Compound & Space group & Method & Remark & Energy relative to the Fdd2 order [meV/atom] \\
\hline
NaBiS2 & C2/m & PBEsol & doubtful: it includes the strain energy of another functional's geometry & -38.05 \\